DFT results

Q: What does DD-RSH-CAM give for a lanthanum-on-hafnium substitution in HZO in Cmmm, orthorhombic (remark: a lower state may be missing; the carriers may be the host's own; a charge may not be stable; a further charge may be stable; this method missed its lab check)?
A: The maximum stable charge state is 1 e.

Task: estimate the r2SCAN + Landauer transport result for Co guest atoms at the symmetric (10-11)[1-210] tilt boundary of hcp Ru (substituting for Ru, 7.6 solute atoms per nm²) (remark: this method missed its lab check on pure metals' clean boundaries; the functionals differ widely on the added resistance; what a magnetic solute adds depends strongly on the functional; the functionals differ on the solute's moment; may not be converged).
Answer: solute contribution to the specific grain boundary resistance 0.081 fΩ m², specific resistance 0.365 fΩ m², 1 − T̄ (T̄ = mean electron transmission probability) 37.3 % and conductance per area from the Landauer formula 1.019 ×10¹⁵ S/m²

Task: estimate the DD-PBE0 on HSE06 geometries result for the chromium interstitial in silicon (charge +1, spin 5/2, about Td symmetry, nucleus: Si with 4 Si at 2.33 to 2.42 Å and 1 Cr at 2.47 Å, 2.47 Å from the atom with the most spin, mean of 4 alike) (remark: the isotropic part lacks core polarization).
Answer: isotropic hyperfine interaction with the ²⁹Si nucleus 6.79 MHz and A<sub>dip</sub>(²⁹Si) (A∥ = A<sub>iso</sub> + 2A_dip) 0.94 MHz

Q: What does rev-vdW-DF2//r2SCAN+rVV10 give for the reaction CF3C2H4SH → C3H4F3S* + H* (by S-H scission, opening one of the surface's Si-O bonds) on amorphous SiO<sub>2</sub> with 4.1 OH/nm² (1.45 nm² cell) (remark: not checked against measurements; one patch of a glass that a learned potential made; the slab has a lower form)?
A: The adsorbed-product state energy with respect to the isolated reactants is -0.26 eV.

Q: What does r²SCAN give for a nitrogen–carbon defect pair (N<sub>O</sub>–C<sub>O</sub>) in monoclinic zirconia (charge +1, on the O site with 3 Zr at 2.05 to 2.16 Å) (remark: such values missed their lab check, which had only other elements)?
A: The ΔE<sub>B</sub>(Zr 3d) w.r.t. perfect bulk (initial-state approx., 1 atom, 2.0 Å from defect center) is -0.24 eV, the ΔE<sub>B</sub>(Zr 3d) w.r.t. perfect bulk (initial-state approx., 1 atom, 2.6 Å from defect center) is 0.14 eV, the ΔE<sub>B</sub>(Zr 3d) w.r.t. perfect bulk (initial-state approx., 1 atom, 2.7 Å from defect center) is 0.32 eV, the ΔE<sub>B</sub>(Zr 3d) w.r.t. perfect bulk (initial-state approx., 1 atom, 3.1 Å from defect center) is 0.20 eV and the ΔE<sub>B</sub>(Zr 3d) w.r.t. perfect bulk (initial-state approx., 1 atom, 3.7 Å from defect center) is 0.40 eV.

Q: What does ωB97M-V/SMD//B3LYP-D4 give for Si–Si bond cleavage by water in the Si cluster model SiF<sub>3</sub>-Si(SiH<sub>3</sub>)<sub>3</sub> in the aqueous phase (3 further explicit waters, in pure water, associative path) (remark: this method missed its lab check)?
A: The gas-phase electronic contribution to the activation free energy at 25 °C is 116.7 kJ/mol, the solvation contribution to the Gibbs free energy of activation (implicit solvent, 25 °C) is -101.8 kJ/mol, the zero-point energy contribution to the Gibbs free energy of activation at 25 °C is 5.3 kJ/mol, the thermal enthalpy correction to ΔG‡ (excluding ZPE) at 25 °C is -3.1 kJ/mol and the entropic component of the activation free energy (−TΔS, 25 °C) is 52.0 kJ/mol.

Q: What does r²SCAN give for t-phase (P42/nmc) Hf<sub>0.5</sub>Zr<sub>0.5</sub>O<sub>2</sub> with La and Y dopants on 3.12% and 3.12% of the cation sites and compensating vacancies on 1.56% of the O sublattice (stress-free, one quasi-random Hf15Zr15LaYO63 cell) (remark: not checked against measurements; the tetragonal cell is distorted, and is tetragonal only on average)?
A: The shortest lattice parameter of the pseudocubic cell is 5.117 angstrom, the middle pseudocubic lattice parameter is 5.119 angstrom and the longest pseudocubic lattice parameter is 5.211 angstrom.

Task: estimate the HSE06 result for a vacancy of Al in theta-Al2O3 in C2/m (charge -1, spin 1, on the Al site with 4 O at a mean 1.77 Å, about C2h symmetry, nucleus: Al with 4 O at 1.75 to 1.80 Å, 3.12 Å from the atom with the most spin, mean of 4 alike) (remark: the isotropic part lacks core polarization).
Answer: principal ²⁷Al hyperfine coupling of smallest magnitude 0.03 MHz, ²⁷Al principal hyperfine constant A<sub>ii</sub> (middle in magnitude) -0.81 MHz and largest-magnitude principal value of the ²⁷Al hyperfine tensor -0.85 MHz

Q: What does HSE06 give for a Ge atom (bonded to 4 Ge at 2.45 to 2.47 Å; 8.0 Å into the Ge from the interface) in a stack of nitrided GeO2 on Ge(001) (remark: one small model of the interface)?
A: The IAO-derived net atomic charge q(Ge) in the ground state is 0.00 e.

Q: What does optB88-vdW//r2SCAN+rVV10 give for the reaction Ru(tmm)(CO)3 → Ru(tmm)(CO)2* + CO* (Ru(tmm)(CO)3 = tricarbonyl(trimethylenemethane)ruthenium) at a full inhibitor layer of diethyl sulfide (bound by Et2S → C4H9S* + ½ H2; 2.7 per nm²) on clean (111) surface of copper (1.48 nm² cell) (remark: not checked against measurements; the inhibitors move aside, over an unknown barrier)?
A: The adsorbed-product state energy with respect to the isolated reactants is 0.75 eV.

Task: estimate the r²SCAN result for a Zn atom (bonded to 4 O; 3.59 Å from the defect) at an O vacancy (charge +2; the missing O was bonded to 3 Ga; nearest metals Ga at 2.3 Å, Ga at 2.3 Å, Ga at 2.6 Å, Ga at 2.8 Å and Ga at 3.5 Å) in Ga-Zn-O in the amorphous phase (Ga:Zn at. ratio 5:1) (remark: such values missed their lab check; a learned potential made the glass; the sign means little, as η is near 1).
Answer: nuclear quadrupole coupling constant C_Q of ⁶⁷Zn 36.5 MHz and electric-field-gradient (EFG) asymmetry η 0.91

Task: estimate the r2SCAN-D4//ωB97X-D3(BJ) result for the gas-phase dissociative electron attachment e⁻ + InMe2(OMe) → InMe(OMe)⁻ + CH3 (remark: not checked against measurements).
Answer: thermodynamic threshold energy at 0 K 0.71 eV

Task: estimate the r2SCAN+rVV10 result for a surface Al atom (bonded to 6 Al, and to N of the adsorbate; 0.6 Å above the adsorbate-free surface's top heavy atom; one of 2 alike) beside intact adsorbed Hf(NMe2)4 on bare Al(111) (coverage 0.91 per nm²).
Answer: length of the shortest aluminum–aluminum bond 2.83 angstrom, max. Al-Al bond distance 2.90 angstrom and Al(surface)-N(adsorbate) bond distance 1.98 angstrom

Task: estimate the CCSD(T)//PBE0-D3(BJ) result for the gas-phase reaction TiCl3(NHMe) → TiCl3 + NHMe (remark: not checked against measurements).
Answer: BDE at 298 K 328.8 kJ/mol

Task: estimate the ωB97M-V//ωB97X-D3(BJ) result for the gas-phase ion-pair formation e⁻ + SiF2(SH) → SiF2⁺ + SH⁻ + e⁻ (remark: not checked against measurements).
Answer: thermodynamic threshold energy at 0 K 10.12 eV

Task: estimate the r2SCAN+rVV10 result for the noncentrosymmetric orthorhombic Pca2₁ polymorph of HfO<sub>2</sub> ((101) film at +2% biaxial strain, uniform polarization reversal with the polar and spacer layers swapping roles) (remark: not checked against measurements).
Answer: spontaneous polarisation along c, taken as half the switched charge 48.7 μC cm⁻² and out-of-plane P<sub>s</sub> 34.4 μC cm⁻²